Calculations on HfNa2TeO6 [P-31c, No. 163] with DFT (r2SCAN) yield a density of 5.47 g/cm³ and a cohesive energy of the solid of 4.96 eV per atom.

Calculations on Bi2Ti5Hf [P4/mmm, No. 123] with DFT (r2SCAN) yield a bulk modulus of 107 GPa.

Calculations on Zr4HgN3 [P63/mmc, No. 194] with DFT (r2SCAN) yield an E_form of -1.5 eV per atom.

Calculations on V3LiO4 [Pm-3m, No. 221] (face: (3 1 0)) with a learned potential, on slabs that it relaxed and DFT didn't yield a mean surface energy γ of the equilibrium morphology (slabs relaxed by ML force field, not by DFT) of 1.10 J/m², a percentage area of the dominant form in the equilibrium habit, from slabs optimised with a machine-learned interatomic potential and not DFT of 100 %, a flatness of the equilibrium crystal shape from slabs relaxed with a machine-learning potential rather than DFT of 1, an equilibrium crystal shape (ECS) elongation from MLFF-relaxed slabs without DFT relaxation of 1, a Wulff shape sphericity (MLIP-relaxed slabs, no DFT relaxation) of 0.81 and an area fraction of {310} facets in the Wulff shape (MLIP-relaxed slabs, no DFT relaxation) of 0.00 %.

With DFT (r2SCAN), we obtain for the (001) surface of GdHfO2N [Pnma] a VBM depth below vacuum of 4.9 eV.

Calculations on erbium titanate pyrochlore with hybrid DFT (HSE06) yield a V/N of 11 Å3/atom.

With DFT (r2SCAN), we obtain for GdCeSb2 [R-3m, No. 166] a modulus of elasticity in shear of 36 GPa and an elastic modulus (E) of 88 GPa.

Calculations on CsAcTe2 [Fd-3m] with r²SCAN+rVV10 yield an E_form of -1.8 eV per atom.